formula & symmetry & theory & remark & average electron effective mass [m0] \\
\hline
tetragonal AlCs$_{2}$Cl$_{5}$ & I4mm, tetragonal & HLE16 & - & 0.96 \\
orthorhombic Sb$_{2}$SiO$_{5}$ & Cmc2$_{1}$, orthorhombic & r²SCAN & doubtful: it relaxed to a cell whose proportions differ from the given one's by over 8% & 0.49 \\